Calculated properties

When a 2D sheet of Bi4Sb2Se9 is calculated with PBE, the ionization energy is 5.86 eV. We ran PBE on GeSiO4 (P21) and found that its shortest distance from O to its first shell of neighbours is 1.623 Å and its longest distance from O to its first shell of neighbours is 1.768 Å.